optB88-vdW//rev-vdW-DF2 run on Si3H8 adsorbed on Si-terminated TaSi2(10-12) (remark: the same calculation in rev-vdW-DF2 missed its lab check; some starts fell apart, so it may be short-lived) finished: energy of adsorption (negative = exothermic) = -1.01 eV, formation energy relative to SiH4(g) and H2(g) = -0.82 eV
r2SCAN+rVV10 run on nitrogen atom adsorbed on an amorphous SiO2 film surface with 4.1 × 10¹⁴ OH/cm², θ = 0.69 nm⁻² (remark: this method missed its lab check; one small patch, and a learned potential made the glass; the surface is metastable, as it has a lower form; a bond of the surface opens) finished: adsorption energy, defined as E(adsorbate/surface) − E(surface) − E(free adsorbate) = -1.12 eV, E_ad referenced to 0.5 N2 = 3.67 eV
rev-vdW-DF2//r2SCAN+rVV10 run on CF2 on pristine freestanding graphene, associative (non-dissociative) adsorption at 0.77 nm⁻² (remark: not checked against measurements) finished: adsorption energy, defined as E(adsorbate/surface) − E(surface) − E(free adsorbate) = -0.18 eV
ωB97M-V//r2SCAN+rVV10 run on SiCl4 over fluorinated c-Y2O3(111) (bixbyite, 9.3 F per nm²), associative (non-dissociative) adsorption at 0.52 nm⁻² (remark: not checked against measurements; partly dissociated, with a bond stretched by over 18%; one of several forms of this termination) finished: adsorption energy, defined as E(adsorbate/surface) − E(surface) − E(free adsorbate) = -1.98 eV
HSE06-D3//r2SCAN+rVV10 run on bis(1-dimethylamino-2-methyl-2-propoxo)nickel adsorbed on hydroxylated α-Al2O3(0001), with 15.3 bridging OH per nm², associative (non-dissociative) adsorption at 0.73 nm⁻² (remark: not checked against measurements) finished: adsorption energy, defined as E(adsorbate/surface) − E(surface) − E(free adsorbate) = -1.36 eV
r2SCAN+rVV10 run on HNMe2 adsorbed on bare hexagonal La2O3(0001), associative (non-dissociative) adsorption at 0.83 nm⁻² finished: adsorption energy, defined as E(adsorbate/surface) − E(surface) − E(free adsorbate) = -0.89 eV
rev-vdW-DF2//r2SCAN+rVV10 run on N2O adsorbed on 4H-SiC(0001), with one H on each top Si atom, coverage 1.02 per nm², intact (remark: not checked against measurements; at best metastable, as a reacted form is lower in r2SCAN+rVV10) finished: adsorption energy, defined as E(adsorbate/surface) − E(surface) − E(free adsorbate) = -0.12 eV
vdW-DF2 run on C2H2 adsorbed on TiN(111), with a full layer of NH in the places of the next N, coverage 1.08 per nm², intact (remark: not checked against measurements; an idealized termination) finished: adsorption energy, defined as E(adsorbate/surface) − E(surface) − E(free adsorbate) = 0.31 eV
HSE06-D3//r2SCAN+rVV10 run on Zr(NMe2)4 adsorbed on bare anatase TiO2(101), associative (non-dissociative) adsorption at 0.52 nm⁻² (remark: not checked against measurements; partly dissociated, with a bond stretched by over 18%) finished: adsorption energy, defined as E(adsorbate/surface) − E(surface) − E(free adsorbate) = -3.93 eV
HSE06-D3//r2SCAN+rVV10 run on NiCp2 adsorbed on amorphous HfO2 with 6.7 OH per nm², associative (non-dissociative) adsorption at 0.84 nm⁻² (remark: not checked against measurements; one small patch, and a learned potential made the glass) finished: adsorption energy, defined as E(adsorbate/surface) − E(surface) − E(free adsorbate) = -1.26 eV
ωB97M-V//r2SCAN+rVV10 run on AlCl3 adsorbed on bare In0.5Ga0.5As(110), coverage 0.69 per nm², intact (remark: the same calculation in r2SCAN+rVV10 missed its lab check; the alloy is an ordered stand-in; counts from the monomer, though the vapour can be largely dimers) finished: adsorption energy, defined as E(adsorbate/surface) − E(surface) − E(free adsorbate) = -2.23 eV
HSE06-D3//r2SCAN+rVV10 run on PCl3 adsorbed on Si(111), with one H on each top Si atom, coverage 0.87 per nm², intact (remark: not checked against measurements) finished: adsorption energy, defined as E(adsorbate/surface) − E(surface) − E(free adsorbate) = -0.50 eV
optB88-vdW//rev-vdW-DF2 run on atomic F coadsorbed with a pre-existing I adlayer (4.7 atoms nm⁻²) on Al-terminated RuAl(100), slab cell with a surface area of 1.07 nm² (remark: the same calculation in rev-vdW-DF2 missed its lab check on clean surfaces) finished: energy of adsorption (negative = exothermic) = -5.57 eV, ΔE_ads relative to the clean surface (positive = weaker adsorption) = 0.40 eV
RPBE//rev-vdW-DF2 run on O3 on the (111) surface of iridium precovered with 9.7 oxygen atoms per nm², slab cell with a surface area of 1.03 nm² (remark: the same calculation in rev-vdW-DF2 missed its lab check on clean surfaces; the layer rearranges into a higher form than its reference, and a lower one may exist; it may split as it lands; the search may have missed a lower arrangement of the layer) finished: energy of adsorption (negative = exothermic) = -0.58 eV
rev-vdW-DF2 run on SiHCl3 adspecies on the Si termination of CoSi2(111) (remark: this method missed its lab check) finished: energy of adsorption (negative = exothermic) = -0.39 eV, reaction energy to form it from the gases HCl, SiH4 and H2 = -2.81 eV
RPBE//rev-vdW-DF2 run on adsorbed RuO3 on Ru(0001) with preadsorbed CO at 7.9 per nm², slab cell with a surface area of 1.02 nm² (remark: the same calculation in rev-vdW-DF2 missed its lab check on clean surfaces) finished: energy of adsorption (negative = exothermic) = -1.42 eV, ΔE_ads relative to the clean surface (positive = weaker adsorption) = 2.14 eV
ωB97M-V//r2SCAN+rVV10 run on Si(OEt)4 adsorbed on Si0.5Ge0.5(100)-(2×1), with one H on each dimer atom, coverage 0.82 per nm², intact (remark: not checked against measurements; one random arrangement of the alloy) finished: adsorption energy, defined as E(adsorbate/surface) − E(surface) − E(free adsorbate) = -0.72 eV
rev-vdW-DF2//r2SCAN+rVV10 run on MoCl5 on the wurtzite ZnO(10-10) facet, hydroxylated with 3.0 terminal and 3.0 bridging OH per nm² and carrying 3.0 H2O per nm², associative (non-dissociative) adsorption at 0.75 nm⁻² (remark: not checked against measurements; at best metastable, as a reacted form is lower in r2SCAN+rVV10; a bond of the surface opens) finished: adsorption energy, defined as E(adsorbate/surface) − E(surface) − E(free adsorbate) = -2.34 eV
RPBE run on atomic H adsorbed on bare Ni(111), coverage 1.20 per nm² (remark: the same calculation in r2SCAN+rVV10 missed its lab check) finished: adsorption energy, defined as E(adsorbate/surface) − E(surface) − E(free adsorbate) = -2.68 eV, E_ad referenced to 0.5 H2 = -0.40 eV
r2SCAN+rVV10 run on HexSH adsorbed on bare Mo(110), coverage 0.89 per nm², intact (remark: this method missed its lab check; at best metastable, as a reacted form is lower in r2SCAN+rVV10) finished: adsorption energy, defined as E(adsorbate/surface) − E(surface) − E(free adsorbate) = -2.25 eV
rev-vdW-DF2//r2SCAN+rVV10 run on AlMe2Cl adsorbed on bare monoclinic WO3(001), associative (non-dissociative) adsorption at 0.92 nm⁻² (remark: not checked against measurements; counts from the monomer, though the vapour can be largely dimers; at best metastable, as a reacted form is lower in r2SCAN+rVV10) finished: adsorption energy, defined as E(adsorbate/surface) − E(surface) − E(free adsorbate) = -1.54 eV
RPBE-D3//r2SCAN+rVV10 run on Hf(NEtMe)4 adsorbed on a free monolayer of MoS2, with one top S in 16 missing, coverage 0.72 per nm², intact (remark: not checked against measurements; the gap nearly closes, so it's sensitive to the cell and method) finished: adsorption energy, defined as E(adsorbate/surface) − E(surface) − E(free adsorbate) = -1.08 eV
vdW-DF2 run on HexSH adsorbed on W(110), with half a layer of O in threefold hollows (2×1), associative (non-dissociative) adsorption at 0.88 nm⁻² (remark: not checked against measurements; at best metastable, as a reacted form is lower in r2SCAN+rVV10) finished: adsorption energy, defined as E(adsorbate/surface) − E(surface) − E(free adsorbate) = -0.95 eV
rev-vdW-DF2//r2SCAN+rVV10 run on NH2 on the bare p(2×2)-reconstructed Ge(100) surface with buckled dimers, associative (non-dissociative) adsorption at 0.78 nm⁻² (remark: the same calculation in r2SCAN+rVV10 missed its lab check) finished: adsorption energy, defined as E(adsorbate/surface) − E(surface) − E(free adsorbate) = -2.63 eV